Calculated properties

When a complex of a Ge dopant on a Si site and a vacant Si site in 4H-SiC (at two h-type Si lattice sites, spin moment 3 μB in the -1 charge state and 2 μB in the -2 charge state, the -2 state being metastable rather than the lowest-energy form) is calculated with hybrid DFT (HSE06) (remark: the spin is unsure; the pair isn't bound at some charges), the transition level above valence band (-1/-2) is 2.49 eV and the transition level below conduction band (-1/-2) is 0.65 eV.
When a complex of a Nb dopant on a Hf site and a Zr dopant on a Hf site in monoclinic HfO2 [P2_1/c, no. 14] (charge 0, spin 1/2, about C1 symmetry, nucleus: O with 1 Nb at 2.04 Å, 1 Zr at 2.04 Å and 1 Hf at 2.14 Å, 2.04 Å from the atom with the most spin) is calculated with DD-PBE0 on HSE06 geometries (remark: the sign means little, as η is near 1), the quadrupole coupling eQVzz/h of ¹⁷O is -1.35 MHz.
When the reaction CH2CCHNH* → CH2CCHN* + H* on Al/Cu-terminated θ-CuAl2(101) is calculated with harmonic transition-state theory on rev-vdW-DF2 (remark: this method missed its lab check on barriers; the surface itself rearranges), the log10 of the backward rate constant in s⁻¹ (300 °C, per site at unit coverages) is -0.3.
We ran hybrid DFT (HSE06) on a V_O defect in the vicinity of the interface between Al2O3 and the As-terminated (001) surface of In0.5Ga0.5As (1.8 Å into the amorphous Al2O3 from interface 1, the upper (001) face of In0.5Ga0.5As terminated in arsenic, at a site bonded to 4 aluminum atoms) (remark: one site in one model; one charge is only metastable; the carrier is trapped on other atoms nearby; this method missed its lab check) and found that its transition level above valence band of In0.5Ga0.5As (+1/0) is -0.30 eV, its transition level below conduction band of In0.5Ga0.5As (+1/0) is 0.82 eV, its transition level above valence band of amorphous Al2O3 (+1/0) is 3.70 eV and its transition level below conduction band of amorphous Al2O3 (+1/0) is 1.74 eV.
When the reaction Si3H8* → SiH3SiH2* + SiH3* on Si-terminated NiSi2(111) precovered with 15.6 Ni per nm² (1.15 nm² cell) is calculated with rev-vdW-DF2 (remark: not checked against measurements; an adsorbate has partly split; it may split as it lands), the reaction energy (each species adsorbed separately) is -1.02 eV.
We ran PBEsol (partly with r²SCAN force constants) + T-matrix and Boltzmann transport on interstitial Mg in alpha-Ga2O3 [R-3c] (charge +2, no free-carrier scattering, averaged over directions) (remark: the same calculation in r2SCAN missed its lab check on dopants that give free carriers; the defect's scattering is probably a little low) and found that its lattice thermal conductivity at 300 K (1e17 defects/cm³) is 15.2 W/(m K), its lattice thermal conductivity at 300 K (1e18 defects/cm³) is 15.2 W/(m K), its lattice thermal conductivity at 300 K (1e19 defects/cm³) is 14.8 W/(m K), its lattice thermal conductivity at 300 K (1e20 defects/cm³) is 12.4 W/(m K) and its lattice thermal conductivity at 300 K (1e21 defects/cm³) is 7.03 W/(m K).
When P on Cd's site in Mg3CdTe4 [P-43m] (an ordered alloy) is calculated with r²SCAN+rVV10, the local moment on the P atom (charge +2, in its PAW sphere) is 0.08 μB, the local moment on the P atom (charge 0, in its PAW sphere) is 0.29 μB and the local moment on the P atom (charge -2, in its PAW sphere) is 0.06 μB.
We ran ωB97M-V//r²SCAN+rVV10 with a CCSD(T) cluster correction on the etch step (*N)2(*NH)Si(NH2) + HCl(g) + H2O(g) → (*N)2(*NH)SiCl + H2O(g) + NH3(g) (HCl replacing NH2, with H2O as the proton's relay) on beta-Si3N4 (0001) surface bearing 6.0 NH2 and 6.0 NH per nm² (periodic surface cell, 1.50 nm² in area) (remark: not checked against measurements) and found that its reaction energy (from the separated reactants to the separated products) is -0.42 eV, its reaction energy (from the separated reactants to the adsorbed products, before desorption) is -1.12 eV and its desorption energy of both gaseous products is 0.70 eV.
When a Bi dopant on an In site in bixbyite In2O3 [Ia-3, no. 206] (charge +1, spin 1/2, on the In site with 6 O at a mean 2.19 Å, about C2 symmetry, nucleus: In with 6 O at 2.12 to 2.26 Å, 3.42 Å from the atom with the most spin, mean of 2 alike) is calculated with hybrid DFT (HSE06) (remark: the isotropic part lacks core polarization), the isotropic ¹¹⁵In hyperfine coupling a is -13.6 MHz and the axial ¹¹⁵In hyperfine coupling b (A∥ = a + 2b) is 0.18 MHz.
We ran HSE06 ΔSCF on an O atom (bonded to 1 H at 0.97 Å, 1 Si at 1.70 Å and 1 Ga at 1.94 Å; bonded to the added H; 1.1 Å into the amorphous SiO2 from the interface at the Ga face (0001) of GaN) at an O vacancy with added H (charge +3; 1.6 Å into the amorphous SiO2 from the interface at the Ga face (0001) of GaN) in a stack of SiO2 on polar-face GaN (remark: atoms' shifts narrowly missed their lab check; one small model of the interface; atoms move off their sites; the passivant doesn't stay bonded at the defect) and found that its core-level O 1s binding-energy shift (relative to the same atom without the defect) is 4.64 eV.
When a complex of a C dopant on an Al site and a Hf dopant on an Al site in α-Al2O3 [R-3c, no. 167] (charge +1, spin 1/2, about C3 symmetry, nucleus: Hf with 6 O at 1.99 to 2.08 Å, part of the defect, 3.09 Å from the atom with the most spin) is calculated with DD-PBE0 on HSE06 geometries (remark: this charge is never the stable one), the net spin on the atom (in its Voronoi cell) is 0.003 electrons.
When MgZnO2:H (space group Pmc2₁) with H substituting 3.12% of O, [H_O] = 1.3×10²¹ cm⁻³ (ordered alloy, periodic array of neutral dopants, site beside 2 Mg and 2 Zn, at the undoped r2SCAN lattice, site symmetry m, no spin-orbit coupling) is calculated with DFT (r2SCAN) (remark: the same calculation in HSE06 missed its lab check; another form is close in energy, and other methods may prefer it), the computed change in the band gap (undoped host with as many electrons in jellium) is -0.030 eV, the rise of the absorption edge (undoped host with as many electrons in jellium) is 1.085 eV, the optical effective mass (undoped host with as many electrons in jellium) is 0.505 m_e and the unscreened plasma energy (undoped host with as many electrons in jellium) is 1.90 eV.
When the aqueous equilibrium [Zr(OH)2(H2O)6]²⁺ + C2H5NO2 ⇌ [Zr(C2H4NO2)(OH)(H2O)4]²⁺ + 3 H2O (ligand, in any protonation state: acetohydroxamate) is calculated with LC-ωPBE-D3(BJ)/SMD//B3LYP-D4 with no outer waters (remark: not checked against measurements, and ωB97M-V/SMD's mean absolute error on binding constants is 9.3 log units), the log10 of the equilibrium constant at 25 °C is 14.2.
When a C dopant on an Al site in AlN (charge state -1, C relaxed off-center) is calculated with r²SCAN + T-matrix (remark: not checked against measurements; the defect's scattering is probably a little low; a charged defect's resonance can depend on the cell's size), the lowest resonant phonon-scattering frequency (sharp or broad, from the scattering phase shifts) is 6.7 THz.
When a Ga vacancy plus added H near the amorphous HfO2/amorphous InGaZnO4 interface (1.0 Å from interface 1 on the amorphous InGaZnO4 side) is calculated with TASK (remark: one site in one model; shallow levels aren't counted; the defect moves or rebonds away from this site; includes a wider rearrangement of the stack; a broken-symmetry spin state; its depth differs with its charge), the stable charge with the Fermi level at the VBM of amorphous InGaZnO4 is 4 e and the stable charge with the Fermi level at the CBM of amorphous InGaZnO4 is -2 e.
We ran LAK on r²SCAN geometries on a Ga atom (bonded to 4 O; 3.16 Å from the defect) at an O vacancy holding one H (charge +1; as H on metal; the missing O was bonded to 1 Ga and 2 Zn; nearest metals Ga at 1.7 Å, Zn at 1.9 Å, Zn at 2.1 Å, Ga at 3.2 Å and Zn at 3.2 Å) in amorphous Ga-Zn oxide (Ga:Zn = 1:5) (remark: such values missed their lab check; a learned potential made the glass; the sign means little, as η is near 1) and found that its quadrupole coupling C_Q of ⁷¹Ga is -8.7 MHz.
When the reaction Hf* + 4 F* + Zn(C2H5)2(g) → Hf vacancy + HfF3(C2H5)(g) + ZnF(C2H5)(g) at a top Hf atom (originally bonded to 6 F) on HfF4(-111) (1.78 nm² cell) is calculated with ωB97M-V//r²SCAN+rVV10 (remark: r2SCAN+rVV10 missed its lab check on which materials etch), the overall reaction energy per atom removed is 3.99 eV.
We ran transition-state theory on RPBE//r²SCAN+rVV10 on the reaction O-SiHMe2* + NH3 → O-SiMe2(NH2)* + H2 (co-reactant's ligand exchange; following O-H* + SiH2Me2 → O-SiHMe2* + H2; the grafted Si is bonded to one O of the surface) on OH-terminated α-cristobalite SiO2(101) with 4.9 OH nm⁻² as single silanols (simulation box cross-sectional area: 1.63 nm2) (remark: r2SCAN+rVV10 missed its lab check on barriers) and found that its log10 of the rate of crossing the barrier in s⁻¹ (from the gas at 1 Torr, per free site, 100 °C) is -15.6, its log10 of the rate of crossing the barrier in s⁻¹ (from the gas at 1 Torr, per free site, 200 °C) is -12.2, its log10 of the rate of crossing the barrier in s⁻¹ (from the gas at 1 Torr, per free site, 300 °C) is -10.0, its log10 of the rate of crossing the barrier in s⁻¹ (from the gas at 1 Torr, per free site, 400 °C) is -8.4, its log10 of the rate constant of crossing the barrier in s⁻¹ (from the adsorbed state, 100 °C) is -9.0 and its log10 of the rate constant of crossing the barrier in s⁻¹ (from the adsorbed state, 200 °C) is -4.8.
We ran DFT (r2SCAN) on cubic GaSb [F-43m, no. 216] (under [211] uniaxial tensile stress) and found that its distance between the Ga-Sb neighbours that the load stretches most (at 22.5% tensile strain) is 3.185 Å.
When the intermediate in the aqueous cleavage of the Si-N bond of Si(NH2)3-NH2 (a cluster model of silicon nitride) by HF2⁻ (6 further explicit waters, etchant at 1 mol/L, associative path; at this point: adduct) is calculated with ωB97M-V/SMD//B3LYP-D4, the Si-N Wiberg bond order (bond to the leaving group) is 0.41, the intrinsic atomic orbital charge on the central Si is 1.77 e, the intrinsic atomic orbital charge on the leaving N is -0.78 e and the Si-F Wiberg bond order (new bond) is 0.48.
When the O adatom on Mo(110) at an initial EtCp coverage of 2.3 nm⁻² (slab area 1.75 × 10⁻¹⁴ cm² per cell) is calculated with RPBE//rev-vdW-DF2 (remark: the same calculation in rev-vdW-DF2 missed its lab check on clean surfaces), the formation energy (against H2O(g) and H2(g)) is -1.14 eV.
We ran r²SCAN ΔSCF on r²SCAN+rVV10 geometries on a surface Ga atom (bonded to 3 N, and to C of the adsorbate; 0.1 Å above the adsorbate-free surface's top heavy atom) beside intact adsorbed CO on pristine GaN(10-10) (surface coverage 1.01 nm⁻²) (remark: its lab check passed, but had no case like this; its calibration, in a metal, may not carry over) and found that its core-level Ga 2p3/2 binding energy (from the vacuum level of the adsorbate-free surface, calibrated to one measured line) is 1121.92 eV.
We ran rev-vdW-DF2 on the reaction Pt(acac)2(g) + 19/2 O2(g) → Pt(s) + 6 CO2(g) + 4 CO(g) + 7 H2O(g) (acac: acetylacetonate) (remark: this method missed its lab check, putting depositions too far uphill) and found that its electronic reaction energy is -35.43 eV, its reaction free energy with each gas at 1 bar (200 °C) is -40.14 eV, its reaction free energy with each gas at 1 bar (300 °C) is -41.09 eV and its reaction free energy with each gas at 1 bar (400 °C) is -42.03 eV.
When the rupture of the Si–O linkage of Si(OH)3-OH by H3PO4 acting together with H3O⁺ in water (1 M pre-complexed etchant, +3 explicit H2O, associative route) is calculated with LC-ωPBE-D3(BJ)/SMD//B3LYP-D4 (remark: this method missed its lab check), the Gibbs energy barrier at 25 °C (largest rise from the reactants or any minimum reached first) is 58.3 kJ/mol and the log10 of the Eyring rate per bond in s⁻¹ (25 °C, 1 mol/L of preassociated etchant) is 2.6.
When near-interface V_O, monoclinic ZrO2(001) on amorphous SiO2 (at a depth of 3.5 Å in amorphous SiO2 from interface 2, 2-fold coordinated by Si) is calculated with hybrid DFT (HSE06) (remark: one site in one model; a metastable level; a nearby site is lower; a lower state of another sort isn't counted; includes a wider rearrangement of the stack; this method missed its lab check; includes rebonding), the mass-weighted displacement ΔQ between the charge states (+2/+1) is 18.1 amu^½ Å.
We ran HSE06//r²SCAN+rVV10 on HBr-adsorbed rutile TiO2(110) (surface density 5.2 HBr nm⁻², no preadsorbed species) (periodic surface cell, 1.15 nm² in area) (remark: a rebuilt layer, which a real surface needn't reach; sensitive to the slab's thickness) and found that its shift of the vacuum level from the unmodified surface (against the potential deep in the slab) is 0.62 eV.
We ran r²SCAN+rVV10 on cation-codoped polar orthorhombic ZrO2 containing Sc (6.25% of cation sites) and Mo (3.12% of cation sites) (0 GPa, one Zr29Sc2MoO64 quasirandom supercell, lowest of the unconstrained ferroelectric switching paths found, 32 formula units) (remark: not checked against measurements) and found that its switching barrier is 30.2 meV per formula unit.
When planar-constrained hexagonal h-AlN with 8.33% of the cations replaced by Mg and 8.33% by Si (-1% biaxial strain relative to the wurtzite phase's (0001) plane, one Al40Mg4Si4N48 SQS cell) is calculated with r²SCAN+rVV10 (remark: not checked against measurements), the lattice constant a is 3.078 Å and the lattice constant c is 4.475 Å.
We ran r²SCAN+rVV10//rev-vdW-DF2 on bulk solid Al2(NiPr2)2H4 (molecular solid, C2/c, 2 f.u. per primitive cell) (remark: the same calculation in rev-vdW-DF2 missed its lab check on differences between like compounds; melting and decomposition are ignored) and found that its log10 of the vapor pressure in Pa (125 °C) is 0.7.
When a Zn atom (with a share of the trapped electrons; neighbours O at 1.97, 2.01 and 2.49 Å; nearest metal Ga at 2.58 Å; 1.67 Å from the defect) at an O vacancy with one H 2.2 Å away (charge -1; as H on metal; the missing O was bonded to 2 Ga and 1 Zn; the metals nearest to the vacant site are Ga at 1.6 Å, Zn at 1.7 Å, Ga at 2.7 Å, Zn at 3.1 Å and Zn at 3.2 Å) in amorphous 1:1:2 indium-gallium-zinc oxide is calculated with LAK on r²SCAN geometries (remark: such values missed their lab check; a learned potential made the glass; metals trap two of the electrons, and in HSE06 such forms are almost never as stable as charge +1; includes a lasting rearrangement of the glass; the sign means little, as η is near 1), the quadrupole coupling C_Q of ⁶⁷Zn is 29.7 MHz and the field-gradient asymmetry η is 0.92.
We ran rev-vdW-DF2 on SiH2I on Si-terminated Mo3Si(110) with 17.0 O atoms per nm² preadsorbed (slab area 1.35 × 10⁻¹⁴ cm² per cell) (remark: the surface itself rearranges; the layer rearranges into a lower form than its reference; the layer has a lower arrangement that the search missed; the search may have missed a lower arrangement of the layer; may include a further rebuilding of the surface) and found that its net Bader charge on the adsorbate is 0.24 e, its work function change on adsorption is -0.23 eV and its highest harmonic wavenumber of the adsorbate is 2172 cm-1.
We ran rev-vdW-DF2 on an ordered monolayer of the thiol C8H18S (R-SH → RS* + ½ H2, R = octyl) on bare β-Mo2N-type tetragonal W2N(001) (remark: not checked against measurements; the uncoated surface has a lower, rebuilt form; a small difference, which magnifies errors) and found that its reaction energy per added molecule (on going from 3.64 to 5.46 per nm², negative if favourable) is -2.9 eV.